Computed values

Compound  Space group  Case  Theory  Remark  Result
Si3N4 on the polar faces of GaN  -  Si atom (bonded to 4 N at 1.71 to 1.78 Å; 3.4 Å from the defect's centre; 3.2 Å into the amorphous Si3N4 from the interface at the N face (000-1) of GaN) at an N vacancy (charge +3; 4.0 Å into the amorphous Si3N4 from the interface at the N face (000-1) of GaN) in a stack  r²SCAN ΔSCF on HSE06 geometries  atoms' shifts narrowly missed their lab check; one small model of the interface; the frozen core made Si's shifts 12% too large in test molecules  Si 2p chemical shift relative to the same atom in the absence of the defect 1.68 eV
heavily doped InGaZnO<sub>4</sub> (R3m) in which 3.1×10²¹ titanium atoms per cm³ replace 25% of the zinc atoms  -  crystal with Ga and Zn in separate layers, periodic array of neutral dopants, at the undoped r2SCAN lattice, site symmetry m, no spin-orbit coupling  r²SCAN  the same calculation in HSE06 missed its lab check; another form is close in energy, and other methods may prefer it  electron optical effective mass 0.668 mₑ; intraband plasma frequency 2.52 eV
atomic O coadsorbed with acetylacetonate on Mo(110) (acac preadsorbed at 1.7 per nm²)  -  1.75 nm² cell, acac: acetylacetonate  optB88-vdW//rev-vdW-DF2  the same calculation in rev-vdW-DF2 missed its lab check on clean surfaces; the search may have missed a lower arrangement of the layer  formation energy relative to H<sub>2</sub>O(g) and H<sub>2</sub>(g) -1.97 eV
Al(N(CH3)2)2(acac) adsorbed on Al/Cu-terminated θ-CuAl2(101)  -  acac: acetylacetonate  rev-vdW-DF2  this method missed its lab check  adsorption energy E<sub>ads</sub> (negative = bound) -2.15 eV; formation energy referenced to solid Al and gas-phase CH<sub>4</sub>, H<sub>2</sub>O, NH<sub>3</sub> and H<sub>2</sub> 4.65 eV
amorphous In-Ga-Zn oxide (In:Ga:Zn = 2:1:1)  -  O atom (bonded to 3 In and 1 Ga; 2.96 Å from the defect) at an O vacancy (charge 0; the missing O was bonded to 1 In, 2 Ga and 1 Zn; nearest metals Ga at 1.6 Å, Ga at 1.6 Å, In at 2.2 Å, Zn at 2.4 Å and In at 3.7 Å)  r²SCAN  such values missed their lab check; a learned potential made the glass  oxygen-17 quadrupolar coupling C_Q -1.42 MHz; EFG asymmetry parameter η 0.62
bixbyite scandium oxide  -  silver replacing scandium (Ag<sub>Sc</sub>), on the 8a site with 6 O neighbours at a mean 2.12 Å, with the pure elements as reservoirs  rev-vdW-DF2 with HSE06 band edges  not checked against measurements  formation energy ΔE<sub>f</sub> with the Fermi level at the center of the bandgap 8.95 eV; thermodynamically stable charge state at E<sub>F</sub> = E<sub>VBM</sub> + E<sub>g</sub>/2 -2 e
the reaction CH3OH* → CH3* + OH* on Rh(111) precovered with 11.9 O per nm²  -  1.01 nm² cell  r²SCAN+rVV10//rev-vdW-DF2  the same calculation in rev-vdW-DF2 missed its lab check on clean surfaces' barriers; the slab's lower magnetic state isn't used  activation energy (E<sub>a</sub>) relative to the adsorbed reactant state 2.60 eV; reverse activation barrier from the separately adsorbed products 1.68 eV; E<sub>TS</sub> relative to the gas-phase reactant 1.57 eV; transition-state energy relative to that on the clean surface, both referenced to the gas phase 0.47 eV
wurtzite-type GaN with magnesium substituted on 12.5% and tin on 12.5% of the cation sites  -  stress-free, one quasi-random Ga36Mg6Sn6N48 cell  GGA-PBEsol  not checked against measurements  a-axis lattice constant 3.247 Å; c-axis lattice constant 5.256 Å
3-atom Mn cluster on θ-TaN(0001) with a full layer of NH in the sites of the next N  -  lowest form found, unreacted with the surface  GGA-PBEsol  the same calculation in r2SCAN+rVV10 missed its lab check; rests on an intact structure that is metastable against reacting with the surface; an idealized termination  island binding energy per atom with respect to well-separated adatoms (> 0 if bound) 0.12 eV; detachment energy of one atom to an isolated adatom 0.43 eV; cohesive energy per atom of the adsorbed cluster, including its bonding to the surface, vs. free atoms (positive = bound) 3.11 eV
amorphous In-Ga-Zn oxide (In:Ga:Zn = 1:1:4)  -  O atom (bonded to 1 Ga and 3 Zn at 1.87 to 2.10 Å), defect-free, quenched sample 5  HSE06 on r²SCAN geometries  such values missed their lab check; a learned potential made the glass; the sign means little, as η is near 1  oxygen-17 quadrupolar coupling C_Q -1.94 MHz
amorphous mixed oxide of indium, gallium and zinc in the atomic proportions 5:1:6  -  In atom (bonded to 5 O and 1 H; to 5 O without the defect; 2.19 Å from the defect) at an O vacancy holding one H (charge -1; as H on metal; the missing O was bonded to 3 In and 1 Ga; nearest metals In at 2.2 Å, In at 2.6 Å, Ga at 2.7 Å, In at 2.8 Å and In at 3.3 Å)  LAK on r²SCAN geometries  such values missed their lab check, which had only other elements; a learned potential made the glass; it may ionize in a larger cell; metals trap two of the electrons, and in HSE06 such forms are almost never as stable as charge +1  ¹¹⁵In quadrupolar coupling constant C_Q 212 MHz
Sb-substituted ZnTe (F-43m, 3.12% Sb occupancy on the Te site, 5.6×10²⁰ cm⁻³)  -  periodic array of neutral dopants, at the undoped r2SCAN+rVV10 lattice, no spin-orbit coupling  LAK on r²SCAN geometries  the same calculation in HSE06 missed its lab check  calculated band-gap change ΔE<sub>g</sub> for jellium hole doping of the pure host to the same carrier concentration 0.003 eV; absorption-edge blueshift for the pristine host with as many holes and a uniform compensating background 0.293 eV; Drude effective mass of the pure host with as many valence-band holes on a homogeneous negative background 0.530 mₑ; unscreened plasmon energy of the undoped host at matched hole density in a homogeneous neutralizing background 1.20 eV
amorphous In-Ga-Zn oxide (In:Ga:Zn = 2:1:3)  -  In atom (bonded to 6 O; 3.53 Å from the defect) at an O vacancy holding one H (charge -1; as H on metal; the missing O was bonded to 2 In, 1 Ga and 1 Zn; nearest metals In at 1.8 Å, In at 2.2 Å, Ga at 2.4 Å, Zn at 2.8 Å and Zn at 3.4 Å)  HSE06 on r²SCAN geometries  such values missed their lab check, which had only other elements; a learned potential made the glass; it may ionize in a larger cell; metals trap two of the electrons, and in HSE06 such forms are almost never as stable as charge +1; includes a lasting rearrangement of the glass  ¹¹⁵In quadrupolar coupling constant C_Q -289 MHz
sapphire (alumina)  -  oxygen–hafnium complex (O<sub>i</sub>–Hf<sub>Al</sub>), charge +2, spin 1/2, about C1 symmetry, nucleus: Hf with 7 O at 1.98 to 2.45 Å, part of the defect, 2.45 Å from the atom with the most spin  HSE  the isotropic part lacks core polarization  ¹⁷⁷Hf principal hyperfine coupling constant (smallest in magnitude) -3.17 MHz; ¹⁷⁷Hf HFC principal value A<sub>ii</sub> (second largest in magnitude) -3.41 MHz; ¹⁷⁷Hf A-tensor eigenvalue of largest magnitude -4.17 MHz
bare β-Si<sub>3</sub>N<sub>4</sub> (0001) surface  -  C atom (in C5HF6O2; bonded to O and 2 C, and to N of the surface; one of 2 alike) of reacted hexafluoroacetylacetone (enol) (split into C5HF6O2 (on N and Si) and H (on N)), coverage 0.67 per nm²  PBEsol ΔSCF on r²SCAN+rVV10 geometries  its lab check passed, but had no case like this; the surface is metastable, as it has a lower form; other products may be lower  C 1s BE (vs. E<sub>vac</sub> of the adsorbate-free surface, one-point calibration to experiment) 293.70 eV
pseudomorphic Si0.5Ge0.5 on Si(001)  -  Ge atom (bonded to 2 Ge at 2.46 Å and 1 Si at 2.46 Å; 3.6 Å from the defect's centre; 4.7 Å into the Si0.5Ge0.5 from the interface) at a Si vacancy (charge -2; 2.1 Å into the Si0.5Ge0.5 from the interface) in a stack  r²SCAN ΔSCF on HSE06 geometries  atoms' shifts narrowly missed their lab check; one small model of the interface  Ge 2p chemical shift relative to the same atom in the absence of the defect -0.95 eV
amorphous In-Zn oxide (In:Zn = 5:1)  -  O atom (bonded to 3 In; 3.00 Å from the defect) at an O vacancy holding one H (charge +1; as H on metal; the missing O was bonded to 3 In; nearest metals In at 1.9 Å, In at 2.0 Å, In at 2.1 Å, In at 3.6 Å and In at 3.7 Å)  r²SCAN  not checked against measurements; a learned potential made the glass; without the cell's charged background, about 0.2 eV higher per unit of positive charge; with the core hole its sign may differ  initial-state O 1s core-level binding energy shift relative to the O average in the defect-free film 0.08 eV; initial-state chemical shift of the O 1s XPS binding energy from the same atom's defect-free value 0.19 eV
diamond-cubic Ge  Fd-3m  B on Ge's site next to interstitial Li, at the measured lattice, charge 0, atom: Ge with 1 B at 2.19 Å, 3 Ge at 2.47 to 2.54 Å and 1 Li at 2.64 Å, 2.2 Å from the defect  PBEsol ΔSCF on r²SCAN geometries  such values missed their lab check; one k-point can split like atoms by about 0.3 eV  Ge 2p core-level binding energy shift from the defect-free crystal 0.04 eV
anatase (titanium dioxide)  -  ruthenium interstitial migration, path: the lowest for long-range travel, charge +4  HSE  a rival form or path lies close; the supercell may bias an open shell's anisotropy; not checked against measurements  strain derivative of the migration barrier for biaxial strain in the (001) plane (tensile positive) 126 meV/%; minimum strain derivative of the migration barrier over orientations, uniaxial stress along [100] (tensile strain positive) 7 meV/%; (∂E<sub>m</sub>/∂ε)_max over orientations, uniaxial stress along [100], tension positive 93 meV/%
Ge-substituted GaSb (F-43m, 3.12% Ge occupancy on the Ga site, 5.5×10²⁰ cm⁻³)  -  periodic array of neutral dopants, at the undoped r2SCAN+rVV10 lattice, no spin-orbit coupling  TASK on r²SCAN geometries  not checked against measurements  impurity potential seen by electrons 0.14 eV from E<sub>C</sub> at a crystal momentum transfer of 0.89 Å⁻¹ (rms matrix element × V<sub>cell</sub>) 160 eV Å³
non-crystalline GeS<sub>2</sub>  -  reaction Ge-S + HCl → Ge-Cl + H-S of one molecule with one Ge-S bond, at one 2.22 Å bond picked as typical, with the attacked Ge bonded to 4 S, and the leaving S to 2 Ge at an angle of 106° to the bond, in the product  r²SCAN+rVV10  a learned potential made the glass  Bader atomic charge Q of the attacked germanium centre 1.52 e; net atomic charge of the leaving S from Bader analysis -0.31 e; net atomic charge of the molecule's Cl from Bader analysis -0.53 e; Bader charge of the transferred hydrogen 0.01 e
clean W(110) surface  -  N atom (in C4H12N2Ti; bonded to 2 C and Ti) of the adsorbed product of the step Ti(NMe2)3* → Ti(NMe2)2* + NMe2* (earlier: Ti(NMe2)4 dissociates at its bond to NMe2), coverage 0.88 per nm²  RPBE ΔSCF on r²SCAN+rVV10 geometries  not checked against measurements; the product may have lower forms; the hole is probably overscreened in this small cell  N 1s binding energy shift with respect to N bound to 2 C and one Ti in gas-phase TDMAT (work function of the adsorbate-free surface added) -0.32 eV
interstitial Cl in amorphous In-Zn oxide (In:Zn = 2:1)  -  at a site where it rests at charge -1 as a chloride ion, with Cl bonded to Zn at 2.40 Å, In at 2.62 Å, In at 2.68 Å, Fermi level at the conduction band minimum, against ½Cl2  r²SCAN  a learned potential made the glass; not checked against measurements; one site in one model; includes a lasting rearrangement of the glass  energy of formation for charge state -1 -0.69 eV
amorphous indium-gallium oxide (1:5 In:Ga)  -  O atom (bonded to 2 In and 2 Ga at 1.96 to 2.35 Å), defect-free, quenched sample 4  HSE06 on r²SCAN geometries  such values missed their lab check; a learned potential made the glass  oxygen-17 quadrupolar coupling C_Q 3.40 MHz